DFT results

CsCa2InCl6 (space group R3) by DFT-r2SCAN → CBM effective mass 0.64 mₑ
Al1 Hf1 Ir1 Os1 (space group F-43m, cubic) by DFT-r2SCAN (remark: doubtful) → CBM effective mass 0.40 mₑ
Cs2Ag2HfSe4 (space group C222) by rev-vdW-DF2 → CBM effective mass 0.31 mₑ
Ba1 Ga2 O4 (space group I4<sub>1</sub>/a, tetragonal) by DFT-r2SCAN → CBM effective mass 0.33 mₑ
Cd1 P1 Rb1 (space group P-6m2, hexagonal) by PBEsol+D3(BJ) → CBM effective mass 0.06 mₑ
S1 Se5 Sr2 (space group P1, triclinic) by DFT-PBEsol (remark: doubtful) → CBM effective mass 0.18 mₑ
Al2 Ga2 S1 Se2 Te3 (space group P1, triclinic) by DFT-r2SCAN → CBM effective mass 0.31 mₑ
As4 Ga5 P1 (space group Imm2, orthorhombic) by HISS+SOC → CBM effective mass 0.09 mₑ